Calculated properties

gas-phase dissociative ionization e⁻ + SiMe(OH)2 → SiMe(OH)⁺ + OH + 2 e⁻; r²SCAN-D4//ωB97X-D3(BJ) (remark: not checked against measurements); thermochemical reaction threshold ΔE(0 K): 12.01 eV
gas-phase dissociative ionization e⁻ + TaCl4(OPh) → TaCl4 + OPh⁺ + 2 e⁻; PBE0-D3(BJ)//ωB97X-D3(BJ) (remark: not checked against measurements); thermochemical reaction threshold ΔE(0 K): 11.92 eV
gas-phase dissociative electron attachment e⁻ + SnMe3(tBu) → SnMe2(tBu)⁻ + CH3; B2GP-PLYP-D3(BJ)//ωB97X-D3(BJ) (remark: not checked against measurements); thermochemical reaction threshold ΔE(0 K): 1.24 eV
I⁻ production by DEA to gas-phase CH2FI with CH2F as the neutral fragment; PBE0-D3(BJ)//ωB97X-D3(BJ) (remark: not checked against measurements); thermochemical reaction threshold ΔE(0 K): -0.72 eV
O⁻ production by DEA to gas-phase MoO2 with MoO as the neutral fragment; B2GP-PLYP-D3(BJ)//ωB97X-D3(BJ) (remark: not checked against measurements); thermochemical reaction threshold ΔE(0 K): 5.27 eV
gas-phase dissociative ionization e⁻ + ZnHMe → ZnMe + H⁺ + 2 e⁻; CCSD(T)//ωB97X-D3(BJ) (remark: not checked against measurements); thermochemical reaction threshold ΔE(0 K): 17.01 eV
gas-phase ion-pair formation e⁻ + SiEt4 → SiEt3⁺ + C2H5⁻ + e⁻; B2GP-PLYP-D3(BJ)//ωB97X-D3(BJ) (remark: not checked against measurements); thermochemical reaction threshold ΔE(0 K): 9.98 eV
the gas-phase dissociative ionization e⁻ + SiHClBr2 → SiHBr2⁺ + Cl + 2 e⁻; B2GP-PLYP-D3(BJ)//ωB97X-D3(BJ) (remark: not checked against measurements); thermochemical reaction threshold ΔE(0 K): 12.13 eV
Br⁻ production by DEA to gas-phase CBr3 with CBr2 as the neutral fragment; PBE0-D3(BJ)//ωB97X-D3(BJ) (remark: not checked against measurements); thermochemical reaction threshold ΔE(0 K): -0.74 eV
SiH3⁻ formation from Ir(SiH3)(CO) by gas-phase DEA with loss of neutral Ir(CO); PBE0-D3(BJ)//ωB97X-D3(BJ) (remark: not checked against measurements; includes a large, rough spin-orbit shift); thermochemical reaction threshold ΔE(0 K): 1.50 eV
e + RuFCl → F + RuCl+ + 2e (dissociative ionization, gas phase); B2GP-PLYP-D3(BJ)//ωB97X-D3(BJ) (remark: not checked against measurements); thermochemical reaction threshold ΔE(0 K): 13.01 eV
gas-phase dissociative ionization e⁻ + AlCl3(thf) → AlCl2(thf)⁺ + Cl + 2 e⁻, thf: tetrahydrofuran; ωB97M-V//ωB97X-D3(BJ) (remark: not checked against measurements); thermochemical reaction threshold ΔE(0 K): 10.99 eV
I⁻ production by DEA to gas-phase CHClBrI with CHClBr as the neutral fragment; ωB97M-V//ωB97X-D3(BJ) (remark: not checked against measurements); thermochemical reaction threshold ΔE(0 K): -1.10 eV
SH⁻ formation from AsCl2(SH) by gas-phase DEA with loss of neutral AsCl2; CCSD(T)//ωB97X-D3(BJ) (remark: not checked against measurements); thermochemical reaction threshold ΔE(0 K): 0.22 eV
the gas-phase dissociative electron attachment e⁻ + Hf(CH2tBu)Cl3 → Hf(CH2tBu)Cl2⁻ + Cl; r²SCAN-D4//ωB97X-D3(BJ) (remark: not checked against measurements); thermochemical reaction threshold ΔE(0 K): 4.52 eV
gas-phase dissociative electron attachment e⁻ + InEt(hmds) → InEt + hmds⁻, hmds: bis(trimethylsilyl)amido; r²SCAN-D4//ωB97X-D3(BJ) (remark: not checked against measurements); thermochemical reaction threshold ΔE(0 K): -0.32 eV
gas-phase ion-pair formation e⁻ + AlMe(OtBu) → Al(OtBu)⁺ + CH3⁻ + e⁻; CCSD(T)//ωB97X-D3(BJ) (remark: not checked against measurements); thermochemical reaction threshold ΔE(0 K): 9.80 eV
F⁻ production by DEA to gas-phase C5F12 with CF3CFCF2CF2CF3 as the neutral fragment, parent molecule: perfluoropentane; r²SCAN-D4//ωB97X-D3(BJ) (remark: not checked against measurements); thermochemical reaction threshold ΔE(0 K): 1.45 eV
Cl⁻ production by DEA to gas-phase SiCl2(AsH3) with SiCl(AsH3) as the neutral fragment; CCSD(T)//ωB97X-D3(BJ) (remark: not checked against measurements); thermochemical reaction threshold ΔE(0 K): 0.64 eV
gas-phase ion-pair formation e⁻ + MoO2(OMe)2 → MoO(OMe)2⁺ + O⁻ + e⁻; ωB97M-V//ωB97X-D3(BJ) (remark: not checked against measurements); thermochemical reaction threshold ΔE(0 K): 12.15 eV
dissociative electron attachment to gas-phase WO2(OH) producing WO2⁻ and OH; B2GP-PLYP-D3(BJ)//ωB97X-D3(BJ) (remark: not checked against measurements; spin-contaminated); thermochemical reaction threshold ΔE(0 K): 3.37 eV
gas-phase electron-impact dissociative ionization CaI + e⁻ → Ca⁺ + I + 2e⁻; ωB97M-V//ωB97X-D3(BJ) (remark: not checked against measurements); thermochemical reaction threshold ΔE(0 K): 8.74 eV
gas-phase ion-pair formation e⁻ + Ni(CO)3(NMe3) → Ni(CO)2(NMe3)⁻ + CO⁺ + e⁻; ωB97M-V//ωB97X-D3(BJ) (remark: not checked against measurements; the double hybrid and the other functionals disagree); thermochemical reaction threshold ΔE(0 K): 15.37 eV
e + MoF2Cl3 → Cl + MoF2Cl2+ + 2e (dissociative ionization, gas phase); ωB97M-V//ωB97X-D3(BJ) (remark: not checked against measurements); thermochemical reaction threshold ΔE(0 K): 11.34 eV
gas-phase dissociative electron attachment e⁻ + Rh(NMe2) → Rh + NMe2⁻; CCSD(T)//ωB97X-D3(BJ) (remark: not checked against measurements; a ground state's spin is unsure; an atom's spin-orbit lowering may be too small); thermochemical reaction threshold ΔE(0 K): 1.75 eV
H⁻ production by DEA to gas-phase IrO2H2 with IrO2H as the neutral fragment; B2GP-PLYP-D3(BJ)//ωB97X-D3(BJ) (remark: not checked against measurements); thermochemical reaction threshold ΔE(0 K): 1.07 eV
gas-phase EI fragmentation pathway MgI(NH2) + e⁻ → [MgI]⁺ + NH2 + 2e⁻; CCSD(T)//ωB97X-D3(BJ) (remark: not checked against measurements); thermochemical reaction threshold ΔE(0 K): 10.98 eV
gas-phase dissociative electron attachment e⁻ + Si(tBu)Cl2 → SiCl2⁻ + tBu; CCSD(T)//ωB97X-D3(BJ) (remark: not checked against measurements); thermochemical reaction threshold ΔE(0 K): 0.57 eV
gas-phase dissociative ionization e⁻ + BMe(PH3) → B(PH3)⁺ + CH3 + 2 e⁻; PBE0-D3(BJ)//ωB97X-D3(BJ) (remark: not checked against measurements; a ground state's spin is unsure); thermochemical reaction threshold ΔE(0 K): 10.91 eV
the gas-phase dissociative ionization e⁻ + SiCl3(NEtMe) → SiCl2(NEtMe)⁺ + Cl + 2 e⁻; ωB97M-V//ωB97X-D3(BJ) (remark: not checked against measurements); thermochemical reaction threshold ΔE(0 K): 11.31 eV
gas-phase dissociative electron attachment e⁻ + GaMeF → GaMe + F⁻; PBE0-D3(BJ)//ωB97X-D3(BJ) (remark: not checked against measurements); thermochemical reaction threshold ΔE(0 K): 0.79 eV
gas-phase dissociative ionization e⁻ + InMe(SH) → InMe⁺ + SH + 2 e⁻; PBE0-D3(BJ)//ωB97X-D3(BJ) (remark: not checked against measurements); thermochemical reaction threshold ΔE(0 K): 9.20 eV